Computed values

According to PBEsol, Y₂C₃N₆ (space group C2/m) has a Hill shear modulus of 45.37 GPa, a Young's modulus (Voigt–Reuss–Hill average) of 119.5 GPa, a ν_H of 0.317, a longitudinal wave velocity of the polycrystalline aggregate of 6.851 km/s and an isotropic aggregate V_S of 3.549 km/s.
At the PET-OMAD-S (machine-learned potential) level, LiZrRuAs (space group F-43m) shows a Hill shear modulus of 54.25 GPa, a Young's modulus (Voigt–Reuss–Hill average) of 144.6 GPa, a C11 of 184.6 GPa, a C12 of 124.1 GPa, a C44 of 80.19 GPa and a ν_H of 0.333.
According to PET-OMat-S (machine-learned potential), Ag₄Ge₂S₂Te₃Se (space group P1) has a Hill shear modulus of 11.88 GPa, a Young's modulus (Voigt–Reuss–Hill average) of 32.48 GPa, a ν_H of 0.366, a longitudinal wave velocity of the polycrystalline aggregate of 3.203 km/s, an isotropic aggregate V_S of 1.471 km/s and a θ_D from the mean sound velocity of 162.9 K.
According to PET-MAD-S 1.6 (machine-learned potential), LaNi2PC (space group Cmcm) has a Hill shear modulus of 70.43 GPa, a Young's modulus (Voigt–Reuss–Hill average) of 178.7 GPa, a ν_H of 0.269, a longitudinal wave velocity of the polycrystalline aggregate of 5.622 km/s, an isotropic aggregate V_S of 3.162 km/s and a θ_D from the mean sound velocity of 433.5 K.
At the PET-OMAD-S (machine-learned potential) level, SnSi₄ (space group C2/m) shows a Hill shear modulus of 38.57 GPa, a Young's modulus (Voigt–Reuss–Hill average) of 98.61 GPa, a ν_H of 0.278, an empirical-model Hv of 5.825 GPa, a longitudinal wave velocity of the polycrystalline aggregate of 6.062 km/s and an isotropic aggregate V_S of 3.361 km/s.
At the SevenNet-l3i5 (machine-learned potential) level, LaGd₂Pb₉ (space group P-3m1) shows a Hill shear modulus of 7.41 GPa, a Young's modulus (Voigt–Reuss–Hill average) of 21.07 GPa, a max. Γ phonon freq. (computed cell) of 100.2 cm-1, a GdPb₃–LaPb₃ mixing energy (Pm-3m endmembers as reference) of -0.240 meV/atom, a ν_H of 0.422 and a longitudinal wave velocity of the polycrystalline aggregate of 2.271 km/s.
At the PET-OMat-S+D3(BJ) (machine-learned potential) level, Y2H2ClI3 (space group P3m1) shows a Hill shear modulus of 18.28 GPa, a Young's modulus (Voigt–Reuss–Hill average) of 45.76 GPa, a C11 of 94.68 GPa, a C12 of 22.18 GPa, a C13 of 8.16 GPa and a C33 of 39.37 GPa.
At the PET-MAD-S 1.6 (machine-learned potential) level, MgRhPtAu (space group Pmmm) shows a Hill shear modulus of 74.48 GPa, a Young's modulus (Voigt–Reuss–Hill average) of 193.5 GPa, a ν_H of 0.299, a longitudinal wave velocity of the polycrystalline aggregate of 4.300 km/s, an isotropic aggregate V_S of 2.302 km/s and a θ_D from the mean sound velocity of 308.1 K.
At the MACE-MPA-0 (machine-learned potential) level, NaGaSiO₄ (space group I-4) shows a Hill shear modulus of 28.02 GPa, a Young's modulus (Voigt–Reuss–Hill average) of 71.03 GPa, a C11 of 90.44 GPa, a C12 of 25.09 GPa, a C13 of 41.00 GPa and a C33 of 64.24 GPa.
At the rVV10 level, RhInBr6 (space group C2) shows a Hill shear modulus of 9.71 GPa, a Young's modulus (Voigt–Reuss–Hill average) of 25.07 GPa and a ν_H of 0.291.
According to PET-OMAD-S (machine-learned potential), hexagonal Na₃P has a Hill shear modulus of 14.64 GPa, a Young's modulus (Voigt–Reuss–Hill average) of 36.63 GPa, a C11 of 48.05 GPa, a C12 of 20.34 GPa, a C13 of 6.10 GPa and a C33 of 59.72 GPa.
According to PET-MAD-S 1.6 (machine-learned potential), TiNb₃C₂N₂ (space group I4/mmm) has a Hill shear modulus of 138.9 GPa, a Young's modulus (Voigt–Reuss–Hill average) of 354.1 GPa, a C11 of 560.7 GPa, a C12 of 104.8 GPa, a C13 of 113.5 GPa and a C33 of 566.8 GPa.
At the SevenNet-l3i5 (machine-learned potential) level, Ca₂ZnAuN (space group P4/mmm) shows a Hill shear modulus of 31.54 GPa, a Young's modulus (Voigt–Reuss–Hill average) of 80.69 GPa, a C11 of 108.0 GPa, a C12 of 22.72 GPa, a C13 of 38.34 GPa and a C33 of 143.1 GPa.
At the SevenNet-0 (machine-learned potential) level, WRuIrRh (space group Pmmm) shows a Hill shear modulus of 95.13 GPa, a Young's modulus (Voigt–Reuss–Hill average) of 257.4 GPa, a ν_H of 0.353, a longitudinal wave velocity of the polycrystalline aggregate of 5.040 km/s, an isotropic aggregate V_S of 2.402 km/s and a θ_D from the mean sound velocity of 329.1 K.
According to PBEsol, Ba4Y3LuO10 (space group Cm) has a Hill shear modulus of 42.63 GPa, a Young's modulus (Voigt–Reuss–Hill average) of 110.7 GPa, a max. Γ phonon freq. (computed cell) of 642.6 cm-1, a Ba₂Lu₂O₅–Ba₂Y₂O₅ mixing energy (Ima2 endmembers as reference) of -1.472 meV/atom, a ν_H of 0.298 and a longitudinal wave velocity of the polycrystalline aggregate of 5.003 km/s.
According to rVV10, Na₂HOCl (space group P4mm) has a Hill shear modulus of 15.53 GPa, a Young's modulus (Voigt–Reuss–Hill average) of 39.45 GPa, a C11 of 60.97 GPa, a C12 of 35.54 GPa and a C13 of 12.66 GPa.